Calculated properties

InGaZnO4 in the amorphous phase, O atom (bonded to 2 In and 1 Ga; 2.74 Å from the defect) at an O vacancy (charge +2; the missing O was bonded to 2 Ga and 1 Zn; nearest metals Zn at 1.6 Å, Ga at 2.3 Å, Ga at 2.3 Å, Ga at 2.6 Å and Ga at 3.2 Å) | LAK on r2SCAN geometries (remark: such values missed their lab check; a learned potential made the glass) | ¹⁷O NMR quadrupolar coupling parameter C_Q 3.61 MHz